Rb₂NbI₆ [Fm-3m] by PET-MAD-S 1.6 (machine-learned potential) => volume 41.7 Å³/atom
V₆C₃P [R3] by PET-OMAD-S (machine-learned potential) => shear modulus (Hill average) 91.32 GPa, Young's modulus (Hill average) 242.3 GPa, elastic constant C11 363.9 GPa, elastic constant C12 208.8 GPa, elastic constant C13 161.3 GPa, elastic constant C33 321.2 GPa